Crystal	Space group	System	Theory	Remark	Result
BeMg2Zn2Te5	R3m	-	r²SCAN	-	lowest optical phonon at the zone centre (negative if imaginary) 28.49 cm⁻¹
CoGaGe	No. 216	-	r²SCAN	-	lowest optical phonon at the zone centre (negative if imaginary) 179.6 cm⁻¹
Cd$_{4}$Bi$_{6}$O$_{13}$	No. 38	on the lattice of Ca4Bi6O13	r²SCAN	-	lowest optical phonon at the zone centre (negative if imaginary) 41.01 cm⁻¹; mean electronic relative permittivity 5.536; long-wavelength refractive index (mean over directions) 2.353
MgZn$_{5}$O$_{6}$	No. 156	-	r²SCAN	-	lowest optical phonon at the zone centre (negative if imaginary) 53.48 cm⁻¹; mean electronic relative permittivity 4.003; long-wavelength refractive index (mean over directions) 2.001
AgCd$_{2}$GaSe$_{4}$	No. 121	-	GGA-PBEsol	-	lowest optical phonon at the zone centre (negative if imaginary) 32.80 cm⁻¹; mean lattice thermal conductivity at 300 K 2.432 W/(m K); lattice thermal conductivity across the c axis at 300 K 2.447 W/(m K); lattice thermal conductivity along the c axis at 300 K 2.401 W/(m K); mean lattice thermal conductivity at 300 K with a single isotope of each element 2.447 W/(m K)
Cu$_{7}$Ga	No. 225	-	PET-OMat-S (machine-learned potential)	-	lowest optical phonon at the zone centre (negative if imaginary) 100.9 cm⁻¹
MgLaNO	P4/mmm	-	vdW-DF3-opt1	-	lowest optical phonon at the zone centre (negative if imaginary) -235.3 cm⁻¹
AlB$_{2}$P$_{3}$	No. 156	-	PET-OMAD-S (machine-learned potential)	-	lowest optical phonon at the zone centre (negative if imaginary) 114.2 cm⁻¹
VP2	C2/m	-1.6% uniaxial strain along [001]	GGA-PBEsol	-	lowest optical phonon at the zone centre (negative if imaginary) 217.2 cm⁻¹
Ge2Bi2S5	P-3m1	-	rVV10	-	lowest optical phonon at the zone centre (negative if imaginary) -88.54 cm⁻¹
FePt2Ni	P4/mmm	+1% biaxial strain in the (001) plane, other dimensions held	HSE03	-	lowest optical phonon at the zone centre (negative if imaginary) 102.6 cm⁻¹
Nb2CrMn	Fm-3m	-1% uniaxial strain along [001]	HISS	-	lowest optical phonon at the zone centre (negative if imaginary) 242.9 cm⁻¹
ZrTiOSe	No. 187	-	GGA-PBEsol	-	lowest optical phonon at the zone centre (negative if imaginary) 103.4 cm⁻¹
Ba$_{2}$In$_{2}$O$_{5}$	No. 46	+2.4% uniaxial strain along [100]	r²SCAN	-	lowest optical phonon at the zone centre (negative if imaginary) 80.01 cm⁻¹; mean electronic relative permittivity 4.174; long-wavelength refractive index (mean over directions) 2.043
Co$_{2}$ZnSn	No. 225	-	HSE	doubtful	lowest optical phonon at the zone centre (negative if imaginary) 132.9 cm⁻¹
GaAl2BN4	I-42m	-1% biaxial strain in the (001) plane	r²SCAN	-	lowest optical phonon at the zone centre (negative if imaginary) 270.6 cm⁻¹; mean lattice thermal conductivity at 300 K 85.94 W/(m K); lattice thermal conductivity across the c axis at 300 K 91.45 W/(m K); lattice thermal conductivity along the c axis at 300 K 74.92 W/(m K); mean lattice thermal conductivity at 300 K with a single isotope of each element 90.54 W/(m K)